Computed values

bare Cu(111), RuO4 adsorbed on a full inhibitor layer of 1-octanethiol (bound by OctSH → C8H17S* + ½ H2; 6.1 per nm²), 1.48 nm² cell by transition-state theory on r2SCAN+rVV10 (remark: not checked against measurements; with estimated vibrations) → Arrhenius desorption activation energy of the intact molecule at 250 °C 0.61 eV, log10 of the pre-exponential for desorption of the adsorbed molecule without reaction, in s⁻¹, at 250 °C 15.4, base-10 logarithm of the rate constant for desorption of the intact molecule in s⁻¹ at 150 °C 8.1, base-10 logarithm of the rate constant for desorption of the intact molecule in s⁻¹ at 250 °C 9.5, base-10 logarithm of the rate constant for desorption of the intact molecule in s⁻¹ at 350 °C 10.4